Calculated properties

According to HSE06 on r2SCAN geometries, an O atom (bonded to 1 In, 1 Ga and 2 Zn at 1.84 to 2.47 Å) in low-density a-InGaZnO4 (ρ = 5.53 g/cm³) (defect-free, quenched sample 2) (remark: such values missed their lab check; a learned potential made the glass) has an oxygen-17 quadrupolar coupling C_Q of 3.68 MHz.